Computed values

| Compound | Symmetry | Case | Theory | Remark | Result |
|---|---|---|---|---|---|
| D03 AlCu₃ | - | dilute Ca dopant | r2SCAN | it replaces Al; with a chemical potential of -0.61 eV for the replaced atom | solution energy referenced to the solute's elemental chemical potential 1.44 eV |
| Rh | - | dilute Pt dopant | r2SCAN | it replaces Rh | solution energy referenced to the solute's elemental chemical potential -0.10 eV; ΔH_sol at saturation 0.01 eV; solute relaxation volume 1.6 Å³ per solute atom; vacancy–solute binding energy at the most strongly binding neighbor site 0.10 eV |
| Nb₃Te₄ | P6₃/m | dilute Ge dopant | r²SCAN+rVV10 | it replaces Te; with a chemical potential of -0.85 eV for the replaced atom | solution energy referenced to the solute's elemental chemical potential -0.04 eV |
| β-MoB₂ | R3̄m | dilute Sb dopant | r2SCAN | it replaces B; with a chemical potential of -0.3 eV for the replaced atom | solution energy referenced to the solute's elemental chemical potential 4.92 eV |
| AlTi₃C₄ | Pm3̄m | dilute Sb dopant | r2SCAN | it replaces Al; with a chemical potential of -0.39 eV for the replaced atom | solution energy referenced to the solute's elemental chemical potential 1.85 eV |
| Zr3Se | Pnma | dilute Al solute | r2SCAN | it replaces Se; with a chemical potential of -3.17 eV for the replaced atom | solution energy referenced to the solute's elemental chemical potential -0.95 eV |
| tetragonal Mo5Si3 | I4/mcm | dilute P solute | r2SCAN | it replaces Si; with a chemical potential of -0.75 eV for the replaced atom | solution energy referenced to the solute's elemental chemical potential -0.71 eV |
| Pd₃NiSi₄ | P2₁/m | dilute Ga dopant | r2SCAN | it replaces Si; with a chemical potential of 0.0 eV for the replaced atom | solution energy referenced to the solute's elemental chemical potential -0.44 eV |
| Al₃Hf₃N | Fd3̄m | dilute Cu dopant | r2SCAN | it replaces Al; with a chemical potential of -0.55 eV for the replaced atom | solution energy referenced to the solute's elemental chemical potential -0.91 eV |
| ZrTi7N8 | Fm-3m | dilute P solute | r2SCAN | it replaces N; with a chemical potential of -2.92 eV for the replaced atom | solution energy referenced to the solute's elemental chemical potential 0.70 eV |
| Pd₂Mg₅ | P6₃/mmc | dilute Ge dopant | r2SCAN | it replaces Pd; with a chemical potential of -1.46 eV for the replaced atom | solution energy referenced to the solute's elemental chemical potential -0.83 eV |
| Al₆Fe | Cmcm | dilute Si dopant | r2SCAN | it replaces Al; with a chemical potential of 0.0 eV for the replaced atom | solution energy referenced to the solute's elemental chemical potential 0.46 eV |
| A15 AlMo₃ | - | dilute Si dopant | r2SCAN | it replaces Al; with a chemical potential of -1.03 eV for the replaced atom | solution energy referenced to the solute's elemental chemical potential -1.34 eV |
| awaruite (Ni₃Fe) | - | dilute Te dopant | r2SCAN | it replaces Fe; with a chemical potential of -0.51 eV for the replaced atom | solution energy referenced to the solute's elemental chemical potential 0.86 eV |
| Pd | - | dilute Ga dopant | r2SCAN | it replaces Pd | solution energy referenced to the solute's elemental chemical potential -1.98 eV; ΔH_sol at saturation 0.13 eV; solute relaxation volume -1.8 Å³ per solute atom |
| ZnCu₂Zr | Fm3̄m | dilute Ni dopant | r2SCAN | it replaces Cu; with a chemical potential of -0.11 eV for the replaced atom | solution energy referenced to the solute's elemental chemical potential -0.27 eV |
| RuZr₃O | Cmcm | dilute Ga dopant | r2SCAN | it replaces Ru; with a chemical potential of -1.31 eV for the replaced atom | solution energy referenced to the solute's elemental chemical potential -1.22 eV |
| Al₂Ti₅C₃ | R3̄m | dilute O on the C site | r2SCAN | with a chemical potential of -1.88 eV for the replaced atom | solution energy referenced to the solute's elemental chemical potential -5.80 eV |
| alpha-Ta2C | P-3m1 | dilute Al solute | r2SCAN | it replaces Ta; with a chemical potential of -0.64 eV for the replaced atom | solution energy referenced to the solute's elemental chemical potential 1.15 eV |
| α-Ti | - | dilute Ru dopant | r2SCAN | it replaces Ti | solution energy referenced to the solute's elemental chemical potential -0.26 eV; ΔH_sol at saturation 1.48 eV; solute relaxation volume -6.2 Å³ per solute atom; vacancy–solute binding energy at the most strongly binding neighbor site 0.52 eV |
| Pt | - | dilute Si dopant | r2SCAN | it replaces Pt | solution energy referenced to the solute's elemental chemical potential -1.36 eV; ΔH_sol at saturation 1.05 eV; solute relaxation volume -2.8 Å³ per solute atom; vacancy–solute binding energy at the most strongly binding neighbor site 0.28 eV |
| η-Ta₂N₃ | - | dilute Te dopant | r2SCAN | it replaces Ta; Another defect let the crystal relax to a form that is 3 meV per atom lower, so the crystal may be unstable, though in a metal so small a gain may come from the sampling of k-points; with a chemical potential of -1.7 eV for the replaced atom | solution energy referenced to the solute's elemental chemical potential 5.84 eV |
| Cr₃B₄ | Immm | dilute Sb dopant | r2SCAN | it replaces Cr; with a chemical potential of -0.64 eV for the replaced atom | solution energy referenced to the solute's elemental chemical potential 5.00 eV |
| hcp Hf | - | dilute Sb dopant | r2SCAN | it replaces Hf | solution energy referenced to the solute's elemental chemical potential -0.96 eV; ΔH_sol at saturation 0.79 eV; solute relaxation volume -3.0 Å³ per solute atom |